At the r²SCAN level, the 12 O atoms (those within 4 Å of the defect) at an O vacancy holding one H (charge +1; as H on metal; the missing O was bonded to 1 In, 1 Ga and 1 Zn; nearest metals Ga at 1.7 Å, Zn at 2.1 Å, In at 2.3 Å, Zn at 2.8 Å and Zn at 3.0 Å) in amorphous InGaZnO₄ (a-InGaZnO₄) (remark: not checked against measurements; a learned potential made the glass; without the cell's charged background, about 0.2 eV higher per unit of positive charge) shows an initial-state contribution to the mean oxygen 1s binding-energy shift from the same atoms in the absence of the defect of 0.17 eV.